Simulation summary

[DFT-HSE06] CsKCl2F2 in I4mm: calculated largest spacing between adjacent energy levels near the Fermi level = 4.541 eV, calculated ε(lowest unoccupied) − ε(highest occupied) = 4.541 eV
[r2SCAN+rVV10] CaZn2O3 in P3m1, Fe substituting for Zn (site 2 of 2), 1 in 8 (remark: doubtful: the moment doesn't fit the electron count, so bands are partly filled on this k-mesh): calculated largest spacing between adjacent energy levels near the Fermi level = 1.325 eV, calculated ε(lowest unoccupied) − ε(highest occupied) = 0.000 eV
[DFT-r2SCAN] ScGaAl2O6 in P-3m1, Cl-for-O substitution (next to 1 Al and 3 Ga), 4.17% Cl doping: calculated largest spacing between adjacent energy levels near the Fermi level = 3.744 eV, calculated ε(lowest unoccupied) − ε(highest occupied) = 0.000 eV
[DFT-HSE06] In6GaN7 in R-3, neutral H interstitial, 28-atom cell: calculated largest spacing between adjacent energy levels near the Fermi level = 0.984 eV, calculated ε(lowest unoccupied) − ε(highest occupied) = 0.000 eV
[HISS] ScNiNO in Pmmm, neutral O self-interstitial, calculated in a cell of 32 atoms: calculated largest spacing between adjacent energy levels near the Fermi level = 2.940 eV, calculated ε(lowest unoccupied) − ε(highest occupied) = 2.940 eV, total spin moment per cell = 0.000 μ_B, largest atomic spin magnetic moment = 1.695 μ_B
[DD-RSH-CAM] CdGeP2 chalcopyrite, Hf-for-Cd substitution, on 1 of 16 sublattice sites: calculated largest spacing between adjacent energy levels near the Fermi level = 0.878 eV, calculated ε(lowest unoccupied) − ε(highest occupied) = 0.573 eV, total spin moment per cell = 2 μ_B, largest atomic spin magnetic moment = 0.507 μ_B; vs expt.: undoped CdGeP2 (chalcopyrite, I-42d): band gap 1.72 eV (298 K, direct)
[r2SCAN+rVV10] As2Se3 in C2/m, Nb substituting for As (3-fold site), 1 in 12: calculated largest spacing between adjacent energy levels near the Fermi level = 0.481 eV, calculated ε(lowest unoccupied) − ε(highest occupied) = 0.000 eV; vs expt.: undoped As2Se3 (amorphous): optical gap 1.76 eV (Tauc plot)
[DD-r2SCANH] perovskite-type CdGeO3: calculated largest spacing between adjacent energy levels near the Fermi level = 3.841 eV, calculated ε(lowest unoccupied) − ε(highest occupied) = 3.841 eV